Relaxed structures from a DFT study of the etch step (*Ge)SiH2(OH) + H2O(g) → *GeH + SiH2(OH)2(g) (H2O breaking the last Si-Ge back bond) on Ge(111), with one H on each top Ge atom

They can include metastable forms, forms that only their symmetry keeps from distorting, and reference structures, such as a clean host or a free molecule. Many lattices were held, and may come from another functional. Learned potentials proposed many of the starting structures, and made any amorphous part.

A slab (54 Ge, 20 H, 1 O and 1 Si atoms), relaxed in r2SCAN+rVV10 with the first 27 atoms held:
76
Lattice="11.9997 0 0 -5.9999 10.3921 0 0 0 25" pbc="T T F"
H 0 0 6
H 4 0 6
H 8 0 6
H -2 3.464 6
H 2 3.464 6
H 6 3.464 6
H -4 6.928 6
H 0 6.928 6
H 4 6.928 6
Ge 0 0 7.541
Ge 4 0 7.541
Ge 8 0 7.541
Ge -2 3.464 7.541
Ge 2 3.464 7.541
Ge 6 3.464 7.541
Ge -4 6.928 7.541
Ge 0 6.928 7.541
Ge 4 6.928 7.541
Ge 0 2.309 8.358
Ge 4 2.309 8.358
Ge 8 2.309 8.358
Ge -2 5.773 8.358
Ge 2 5.773 8.358
Ge 6 5.773 8.358
Ge -4 9.237 8.358
Ge 0 9.237 8.358
Ge 4 9.237 8.358
Ge 0.01 2.304 10.797
Ge 4.013 2.304 10.797
Ge 8.013 2.303 10.797
Ge -1.99 5.771 10.796
Ge 2.012 5.77 10.795
Ge 6.013 5.768 10.796
Ge -3.989 9.23 10.797
Ge 0.01 9.234 10.796
Ge 4.011 9.231 10.796
Ge 2.013 1.148 11.613
Ge 6.014 1.149 11.618
Ge 10.013 1.147 11.619
Ge 0.012 4.614 11.609
Ge 4.013 4.614 11.613
Ge 8.014 4.612 11.616
Ge -1.987 8.078 11.62
Ge 2.011 8.079 11.613
Ge 6.012 8.075 11.617
Ge 2.006 1.143 14.057
Ge 10.005 1.149 14.064
Ge 6.009 1.154 14.062
Ge -0.002 4.62 14.052
Ge 4.016 4.631 14.057
Ge 8.006 4.615 14.059
Ge -1.996 8.08 14.066
Ge 2.016 8.075 14.055
Ge 5.998 8.072 14.062
Ge -1.994 3.459 14.845
Ge 2.007 3.464 14.813
Ge 6.008 3.462 14.848
Ge -3.996 6.923 14.849
Ge 0.011 6.927 14.842
Ge -5.995 10.383 14.846
Ge -1.99 10.391 14.846
Ge 2.006 10.383 14.847
Ge 4.004 6.929 14.896
H 4.007 0 16.396
H -1.986 3.464 16.395
H 1.988 3.457 16.375
H 6.011 3.463 16.396
H -3.991 6.917 16.399
H 0.017 6.913 16.393
H -5.992 10.382 16.398
H 2.01 10.384 16.397
Si 3.952 6.831 17.291
H 3.102 4.734 17.423
O 3.792 5.28 17.815
H 2.842 7.704 17.763
H 5.23 7.321 17.856

A slab (54 Ge, 20 H, 1 O and 1 Si atoms), relaxed in r2SCAN+rVV10 with the first 27 atoms held:
76
Lattice="11.9997 0 0 -5.9999 10.3921 0 0 0 25" pbc="T T F"
H 0 0 6
H 4 0 6
H 8 0 6
H -2 3.464 6
H 2 3.464 6
H 6 3.464 6
H -4 6.928 6
H 0 6.928 6
H 4 6.928 6
Ge 0 0 7.541
Ge 4 0 7.541
Ge 8 0 7.541
Ge -2 3.464 7.541
Ge 2 3.464 7.541
Ge 6 3.464 7.541
Ge -4 6.928 7.541
Ge 0 6.928 7.541
Ge 4 6.928 7.541
Ge 0 2.309 8.358
Ge 4 2.309 8.358
Ge 8 2.309 8.358
Ge -2 5.773 8.358
Ge 2 5.773 8.358
Ge 6 5.773 8.358
Ge -4 9.237 8.358
Ge 0 9.237 8.358
Ge 4 9.237 8.358
Ge 0.017 2.307 10.797
Ge 4.018 2.305 10.793
Ge 8.017 2.307 10.796
Ge -1.981 5.77 10.797
Ge 2.017 5.77 10.796
Ge 6.018 5.773 10.796
Ge -3.983 9.234 10.795
Ge 0.015 9.234 10.795
Ge 4.016 9.236 10.796
Ge 2.021 1.151 11.611
Ge 6.019 1.15 11.612
Ge 10.02 1.152 11.617
Ge 0.021 4.615 11.62
Ge 4.021 4.613 11.607
Ge 8.02 4.616 11.615
Ge -1.981 8.078 11.616
Ge 2.018 8.079 11.612
Ge 6.018 8.082 11.615
Ge 4.028 4.61 14.047
Ge 2.023 1.144 14.053
Ge 6.028 1.143 14.054
Ge 10.023 1.145 14.063
Ge 0.026 4.611 14.066
Ge 8.027 4.614 14.06
Ge -1.979 8.076 14.06
Ge 2.025 8.072 14.056
Ge 6.016 8.077 14.06
Ge -1.974 3.454 14.846
Ge 2.031 3.452 14.837
Ge 6.028 3.453 14.835
Ge -3.98 6.923 14.846
Ge 0.023 6.921 14.847
Ge -5.974 10.386 14.848
Ge -1.973 10.386 14.841
Ge 2.025 10.38 14.847
Ge 4.023 6.911 14.858
H 0.044 0.004 16.395
H 2.039 3.449 16.389
H 6.022 3.45 16.386
H -1.976 3.458 16.397
H -3.977 6.922 16.397
H 0.017 6.925 16.398
H -1.975 10.387 16.392
H 2.008 10.386 16.395
Si 4.004 6.886 17.231
H 2.751 6.26 17.738
O 4.112 8.472 17.681
H 5.146 6.093 17.763
H 4.141 8.679 18.618

A slab (54 Ge, 20 H, 1 O and 1 Si atoms), relaxed in r2SCAN+rVV10 with the first 27 atoms held:
76
Lattice="11.9997 0 0 -5.9999 10.3921 0 0 0 27.5" pbc="T T F"
H 0 0 6
H 4 0 6
H 8 0 6
H -2 3.464 6
H 2 3.464 6
H 6 3.464 6
H -4 6.928 6
H 0 6.928 6
H 4 6.928 6
Ge 0 0 7.541
Ge 4 0 7.541
Ge 8 0 7.541
Ge -2 3.464 7.541
Ge 2 3.464 7.541
Ge 6 3.464 7.541
Ge -4 6.928 7.541
Ge 0 6.928 7.541
Ge 4 6.928 7.541
Ge 0 2.309 8.358
Ge 4 2.309 8.358
Ge 8 2.309 8.358
Ge -2 5.773 8.358
Ge 2 5.773 8.358
Ge 6 5.773 8.358
Ge -4 9.237 8.358
Ge 0 9.237 8.358
Ge 4 9.237 8.358
Ge 0.004 2.308 10.796
Ge 4.002 2.309 10.794
Ge 8.003 2.305 10.795
Ge -1.998 5.768 10.796
Ge 2.004 5.77 10.795
Ge 6.002 5.769 10.796
Ge -3.999 9.237 10.795
Ge 0.004 9.235 10.793
Ge 4.006 9.235 10.794
Ge 2.005 1.154 11.613
Ge 6.004 1.152 11.61
Ge 10.005 1.151 11.616
Ge 0.005 4.616 11.616
Ge 4.002 4.614 11.618
Ge 8.003 4.614 11.616
Ge -1.996 8.079 11.608
Ge 2.005 8.08 11.604
Ge 6.005 8.077 11.614
Ge 2.021 8.078 14.044
Ge 2.002 1.157 14.055
Ge 6.003 1.156 14.052
Ge 10.002 1.154 14.06
Ge 0.005 4.607 14.062
Ge 4 4.627 14.062
Ge 8.002 4.618 14.058
Ge -2.002 8.086 14.05
Ge 5.997 8.082 14.056
Ge 0.004 0 14.844
Ge 4.005 0.002 14.839
Ge -1.999 3.462 14.848
Ge 6.001 3.464 14.847
Ge -3.998 6.927 14.842
Ge 0.007 6.928 14.813
Ge 2.002 10.387 14.837
Ge 2.009 3.461 14.855
Ge 4.011 6.927 14.88
H 0.012 0.001 16.395
H -1.995 3.462 16.398
H 2.007 3.45 16.403
H 6.01 3.453 16.397
H -3.991 6.928 16.392
H -0.003 6.944 16.375
H -1.989 10.387 16.389
H 1.999 10.381 16.389
Si 3.889 6.941 17.26
H 1.661 6.559 17.392
H 4.015 8.351 17.721
H 4.984 6.136 17.847
O 2.489 6.24 17.768

A slab (54 Ge, 22 H, 2 O and 1 Si atoms), relaxed in r2SCAN+rVV10 with the first 27 atoms held:
79
Lattice="11.9997 0 0 -5.9999 10.3921 0 0 0 27.5" pbc="T T F"
H 0 0 6
H 4 0 6
H 8 0 6
H -2 3.464 6
H 2 3.464 6
H 6 3.464 6
H -4 6.928 6
H 0 6.928 6
H 4 6.928 6
Ge 0 0 7.541
Ge 4 0 7.541
Ge 8 0 7.541
Ge -2 3.464 7.541
Ge 2 3.464 7.541
Ge 6 3.464 7.541
Ge -4 6.928 7.541
Ge 0 6.928 7.541
Ge 4 6.928 7.541
Ge 0 2.309 8.358
Ge 4 2.309 8.358
Ge 8 2.309 8.358
Ge -2 5.773 8.358
Ge 2 5.773 8.358
Ge 6 5.773 8.358
Ge -4 9.237 8.358
Ge 0 9.237 8.358
Ge 4 9.237 8.358
Ge 0 2.31 10.793
Ge 3.999 2.313 10.793
Ge 7.998 2.305 10.79
Ge -1.996 5.77 10.792
Ge 2.003 5.773 10.796
Ge 5.995 5.779 10.8
Ge -4.011 9.235 10.796
Ge 0.007 9.237 10.793
Ge 4.007 9.233 10.8
Ge 2.002 1.153 11.601
Ge 5.998 1.154 11.609
Ge 10 1.153 11.607
Ge 0.005 4.617 11.617
Ge 4.001 4.619 11.625
Ge 7.999 4.616 11.597
Ge -1.999 8.084 11.588
Ge 2.007 8.08 11.619
Ge 5.999 8.08 11.656
Ge 1.997 1.158 14.037
Ge 10.002 1.151 14.047
Ge 8.001 4.601 14.035
Ge -1.995 8.094 14.023
Ge 6.002 1.154 14.051
Ge 0.01 4.608 14.063
Ge 3.996 4.636 14.07
Ge 2.038 8.076 14.065
Ge 5.991 8.087 14.118
Ge 3.996 0.003 14.826
Ge 8.003 -0.001 14.842
Ge -1.997 3.458 14.834
Ge 5.997 3.465 14.837
Ge -3.975 6.911 14.804
Ge 0.003 6.936 14.801
Ge 0.005 0.02 14.859
Ge 2.012 3.452 14.854
Ge 4.013 6.921 14.948
H 8.004 0.013 16.392
H 0.008 0.08 16.401
H 2.006 3.403 16.397
H 6.026 3.462 16.388
H 9.994 3.459 16.385
H -3.864 6.847 16.36
H -0.055 6.967 16.364
H -2.008 10.372 16.377
H 1.442 6.292 17.199
Si 3.659 6.762 17.313
H 7.008 7.75 17.449
O 2.261 5.91 17.536
O 6.241 8.218 17.806
H 3.549 8.115 17.91
H 4.691 5.937 17.975
H 6.234 7.991 18.742

A slab (54 Ge, 22 H, 2 O and 1 Si atoms), relaxed in r2SCAN+rVV10 with the first 27 atoms held:
79
Lattice="11.9997 0 0 -5.9999 10.3921 0 0 0 27.5" pbc="T T F"
H 0 0 6
H 4 0 6
H 8 0 6
H -2 3.464 6
H 2 3.464 6
H 6 3.464 6
H -4 6.928 6
H 0 6.928 6
H 4 6.928 6
Ge 0 0 7.541
Ge 4 0 7.541
Ge 8 0 7.541
Ge -2 3.464 7.541
Ge 2 3.464 7.541
Ge 6 3.464 7.541
Ge -4 6.928 7.541
Ge 0 6.928 7.541
Ge 4 6.928 7.541
Ge 0 2.309 8.358
Ge 4 2.309 8.358
Ge 8 2.309 8.358
Ge -2 5.773 8.358
Ge 2 5.773 8.358
Ge 6 5.773 8.358
Ge -4 9.237 8.358
Ge 0 9.237 8.358
Ge 4 9.237 8.358
Ge 0.002 2.307 10.794
Ge 4.001 2.309 10.795
Ge 8.002 2.309 10.795
Ge -2 5.773 10.792
Ge 2.005 5.772 10.796
Ge 6.001 5.774 10.798
Ge -4.002 9.234 10.795
Ge 0.003 9.236 10.789
Ge 4.005 9.234 10.797
Ge 2.003 1.151 11.613
Ge 6.003 1.151 11.606
Ge 10.003 1.151 11.612
Ge 0.002 4.618 11.603
Ge 4.005 4.616 11.624
Ge 8.003 4.618 11.614
Ge -1.996 8.083 11.604
Ge 2.002 8.082 11.608
Ge 6.003 8.079 11.63
Ge 6.007 1.147 14.046
Ge 0 4.621 14.044
Ge -1.993 8.081 14.043
Ge 2.004 8.082 14.046
Ge 2.006 1.142 14.057
Ge 10.004 1.15 14.055
Ge 4.011 4.619 14.072
Ge 8.005 4.621 14.058
Ge 6.006 8.077 14.08
Ge 6.015 3.448 14.84
Ge -1.993 3.461 14.835
Ge 1.999 3.458 14.823
Ge 0.007 6.927 14.836
Ge 3.996 6.93 14.848
Ge -1.989 10.385 14.842
Ge 2.006 10.387 14.844
Ge -3.982 6.929 14.852
Ge -5.997 10.39 14.855
H 0.005 0.006 16.404
H 6.03 3.399 16.389
H -1.986 3.464 16.387
H 1.966 3.458 16.379
H -3.928 6.943 16.397
H 0.011 6.916 16.386
H 3.942 6.948 16.387
H -1.986 10.378 16.392
H 2.006 10.384 16.395
H 3.441 4.318 17.513
H 6.766 5.279 17.75
O 6.045 5.904 17.872
O 3.934 4.208 18.332
Si 4.831 5.46 18.89
H 4.026 6.69 19.046
H 5.368 4.966 20.174

A slab (54 Ge, 22 H, 2 O and 1 Si atoms), relaxed in r2SCAN+rVV10 with the first 27 atoms held:
79
Lattice="11.9997 0 0 -5.9999 10.3921 0 0 0 27.5" pbc="T T F"
H 0 0 6
H 4 0 6
H 8 0 6
H -2 3.464 6
H 2 3.464 6
H 6 3.464 6
H -4 6.928 6
H 0 6.928 6
H 4 6.928 6
Ge 0 0 7.541
Ge 4 0 7.541
Ge 8 0 7.541
Ge -2 3.464 7.541
Ge 2 3.464 7.541
Ge 6 3.464 7.541
Ge -4 6.928 7.541
Ge 0 6.928 7.541
Ge 4 6.928 7.541
Ge 0 2.309 8.358
Ge 4 2.309 8.358
Ge 8 2.309 8.358
Ge -2 5.773 8.358
Ge 2 5.773 8.358
Ge 6 5.773 8.358
Ge -4 9.237 8.358
Ge 0 9.237 8.358
Ge 4 9.237 8.358
Ge 0 2.309 10.794
Ge 4 2.314 10.795
Ge 8.002 2.309 10.794
Ge -2 5.773 10.793
Ge 2.005 5.775 10.796
Ge 6.001 5.774 10.797
Ge -3.998 9.232 10.792
Ge 0.001 9.236 10.793
Ge 4.005 9.237 10.795
Ge 2.002 1.15 11.603
Ge 6 1.153 11.605
Ge 10.002 1.153 11.615
Ge 0.004 4.618 11.608
Ge 4.004 4.62 11.625
Ge 8.002 4.617 11.613
Ge -1.998 8.08 11.613
Ge 2.004 8.084 11.61
Ge 6.005 8.081 11.618
Ge 2 1.14 14.043
Ge 6.003 1.153 14.045
Ge 10.001 1.153 14.059
Ge -0.009 4.623 14.051
Ge 4.015 4.635 14.074
Ge 8.003 4.623 14.056
Ge -2.002 8.077 14.056
Ge 2.015 8.075 14.052
Ge 5.992 8.072 14.062
Ge -2 3.462 14.846
Ge 2 3.458 14.802
Ge 6.015 3.456 14.842
Ge 0.008 6.932 14.839
Ge -1.993 10.389 14.833
Ge 2 10.386 14.837
Ge 6.001 10.386 14.844
Ge 4.002 6.933 14.905
Ge 7.998 6.927 14.855
H 0.019 0.012 16.395
H 4.005 0.006 16.384
H 1.954 3.439 16.366
H 6.048 3.428 16.387
H -1.99 3.465 16.396
H -3.993 6.924 16.404
H 0.003 6.922 16.39
H 1.998 10.386 16.389
Si 4.03 6.954 17.296
H 3.381 3.221 17.516
H 4.415 8.317 17.735
H 2.646 6.659 17.767
O 5.121 5.901 17.904
H 4.82 4.975 18.002
O 4.047 3.372 18.202
H 3.575 3.263 19.034

A slab (54 Ge, 22 H, 2 O and 1 Si atoms), relaxed in r2SCAN+rVV10 with the first 27 atoms held:
79
Lattice="11.9997 0 0 -5.9999 10.3921 0 0 0 27.5" pbc="T T F"
H 0 0 6
H 4 0 6
H 8 0 6
H -2 3.464 6
H 2 3.464 6
H 6 3.464 6
H -4 6.928 6
H 0 6.928 6
H 4 6.928 6
Ge 0 0 7.541
Ge 4 0 7.541
Ge 8 0 7.541
Ge -2 3.464 7.541
Ge 2 3.464 7.541
Ge 6 3.464 7.541
Ge -4 6.928 7.541
Ge 0 6.928 7.541
Ge 4 6.928 7.541
Ge 0 2.309 8.358
Ge 4 2.309 8.358
Ge 8 2.309 8.358
Ge -2 5.773 8.358
Ge 2 5.773 8.358
Ge 6 5.773 8.358
Ge -4 9.237 8.358
Ge 0 9.237 8.358
Ge 4 9.237 8.358
Ge 0.001 2.305 10.794
Ge 3.999 2.311 10.796
Ge 8 2.306 10.795
Ge -2.001 5.773 10.793
Ge 2.003 5.77 10.795
Ge 5.999 5.768 10.796
Ge -3.996 9.236 10.796
Ge 0 9.241 10.795
Ge 4.004 9.237 10.793
Ge 2.003 1.152 11.613
Ge 5.999 1.156 11.618
Ge 10.002 1.151 11.614
Ge 0 4.616 11.601
Ge 4.001 4.616 11.627
Ge 8.002 4.614 11.609
Ge -1.994 8.08 11.619
Ge 2.002 8.081 11.601
Ge 6.004 8.078 11.609
Ge 0.004 4.605 14.039
Ge 7.998 4.611 14.05
Ge 2.019 8.08 14.041
Ge 2.004 1.149 14.055
Ge 10.001 1.148 14.058
Ge 5.999 1.157 14.062
Ge 4.005 4.612 14.076
Ge -1.998 8.084 14.067
Ge 6.006 8.079 14.052
Ge -1.998 3.462 14.832
Ge 1.996 3.455 14.843
Ge 0.016 6.917 14.816
Ge 8.005 6.917 14.844
Ge -5.995 10.387 14.845
Ge 1.999 10.386 14.84
Ge 4.004 0 14.854
Ge 6.009 3.461 14.866
Ge 4.013 6.925 14.862
H 1.936 3.438 16.386
H -1.987 3.466 16.383
H 6.034 3.464 16.41
H 0.045 6.903 16.38
H 8.003 6.914 16.395
H -5.991 10.383 16.396
H -1.996 10.389 16.403
H 2.001 10.38 16.39
Si 3.938 6.961 17.238
H 1.825 6.155 17.447
H 3.768 8.362 17.707
O 2.706 5.998 17.805
H 5.165 6.388 17.836
O 3.867 3.361 18.125
H 3.364 4.19 18.116
H 4.055 3.197 19.053

A slab (54 Ge, 22 H, 2 O and 1 Si atoms), relaxed in r2SCAN+rVV10 with the first 27 atoms held:
79
Lattice="11.9997 0 0 -5.9999 10.3921 0 0 0 27.5" pbc="T T F"
H 0 0 6
H 4 0 6
H 8 0 6
H -2 3.464 6
H 2 3.464 6
H 6 3.464 6
H -4 6.928 6
H 0 6.928 6
H 4 6.928 6
Ge 0 0 7.541
Ge 4 0 7.541
Ge 8 0 7.541
Ge -2 3.464 7.541
Ge 2 3.464 7.541
Ge 6 3.464 7.541
Ge -4 6.928 7.541
Ge 0 6.928 7.541
Ge 4 6.928 7.541
Ge 0 2.309 8.358
Ge 4 2.309 8.358
Ge 8 2.309 8.358
Ge -2 5.773 8.358
Ge 2 5.773 8.358
Ge 6 5.773 8.358
Ge -4 9.237 8.358
Ge 0 9.237 8.358
Ge 4 9.237 8.358
Ge 0.001 2.306 10.794
Ge 4 2.312 10.797
Ge 7.999 2.308 10.794
Ge -2.001 5.774 10.792
Ge 2.005 5.769 10.796
Ge 5.994 5.77 10.798
Ge -3.999 9.236 10.796
Ge -0.001 9.238 10.794
Ge 4 9.237 10.793
Ge 2.003 1.152 11.613
Ge 6 1.154 11.615
Ge 10.001 1.153 11.614
Ge 0 4.618 11.601
Ge 4 4.615 11.639
Ge 8 4.618 11.606
Ge -1.997 8.081 11.619
Ge 2 8.081 11.602
Ge 6.001 8.08 11.611
Ge 0.003 4.608 14.039
Ge 7.998 4.615 14.046
Ge 2.017 8.083 14.043
Ge 2.002 1.152 14.057
Ge 5.999 1.155 14.059
Ge 10 1.153 14.058
Ge 4.003 4.614 14.091
Ge -2 8.087 14.067
Ge 6.003 8.083 14.054
Ge -1.998 3.466 14.834
Ge 0.014 6.92 14.817
Ge 8.002 6.919 14.843
Ge -5.997 10.391 14.846
Ge 2 10.39 14.843
Ge 4.003 0.003 14.856
Ge 1.992 3.456 14.852
Ge 6.013 3.46 14.861
Ge 4.009 6.93 14.869
H 4.004 0.006 16.404
H 1.92 3.438 16.394
H -1.988 3.472 16.384
H 6.055 3.46 16.404
H 0.042 6.905 16.38
H 8.003 6.913 16.394
H -5.996 10.384 16.396
H 1.998 10.386 16.393
Si 3.921 6.977 17.244
H 1.826 6.125 17.484
H 3.711 8.376 17.702
O 2.719 5.979 17.815
H 5.163 6.441 17.847
O 3.882 3.328 18.081
H 3.396 4.167 18.086
H 4.38 3.33 18.903

A slab (54 Ge, 22 H, 2 O and 1 Si atoms), relaxed in r2SCAN+rVV10 with the first 27 atoms held:
79
Lattice="11.9997 0 0 -5.9999 10.3921 0 0 0 27.5" pbc="T T F"
H 0 0 6
H 4 0 6
H 8 0 6
H -2 3.464 6
H 2 3.464 6
H 6 3.464 6
H -4 6.928 6
H 0 6.928 6
H 4 6.928 6
Ge 0 0 7.541
Ge 4 0 7.541
Ge 8 0 7.541
Ge -2 3.464 7.541
Ge 2 3.464 7.541
Ge 6 3.464 7.541
Ge -4 6.928 7.541
Ge 0 6.928 7.541
Ge 4 6.928 7.541
Ge 0 2.309 8.358
Ge 4 2.309 8.358
Ge 8 2.309 8.358
Ge -2 5.773 8.358
Ge 2 5.773 8.358
Ge 6 5.773 8.358
Ge -4 9.237 8.358
Ge 0 9.237 8.358
Ge 4 9.237 8.358
Ge 0.008 2.311 10.795
Ge 4.003 2.308 10.796
Ge 8.003 2.308 10.793
Ge -1.994 5.773 10.796
Ge 2.004 5.776 10.798
Ge 6.004 5.769 10.793
Ge -3.991 9.239 10.795
Ge 0.007 9.236 10.795
Ge 4 9.236 10.793
Ge 2.005 1.154 11.622
Ge 6.004 1.152 11.611
Ge 10.008 1.154 11.602
Ge 0.008 4.618 11.617
Ge 4.004 4.616 11.614
Ge 8.007 4.616 11.612
Ge -1.991 8.082 11.616
Ge 2.005 8.082 11.625
Ge 6.007 8.081 11.595
Ge 9.999 1.157 14.04
Ge 6 8.066 14.033
Ge 6.009 1.15 14.053
Ge 2.017 1.15 14.07
Ge 0.006 4.623 14.059
Ge 4.007 4.611 14.057
Ge 8.007 4.616 14.055
Ge -1.986 8.08 14.059
Ge 2.008 8.082 14.073
Ge 8.011 0.006 14.848
Ge -1.989 3.46 14.841
Ge 2.003 3.462 14.849
Ge 6.011 3.457 14.843
Ge -3.991 6.928 14.835
Ge 6 10.38 14.811
Ge 0.009 6.924 14.864
Ge 4.009 6.917 14.858
Ge -1.983 10.385 14.857
H 8.021 0.056 16.39
H -1.99 3.449 16.391
H 2.01 3.461 16.399
H 6.013 3.455 16.394
H -3.995 6.932 16.385
H 0.001 6.913 16.409
H -1.971 10.382 16.406
H 5.983 10.361 16.375
Si 4.117 6.97 17.232
H 4.548 9.196 17.413
H 5.402 6.374 17.682
H 2.989 6.236 17.847
O 3.962 8.529 17.791
H 2.104 8.89 18.203
O 1.137 8.859 18.268
H 0.94 9.187 19.15
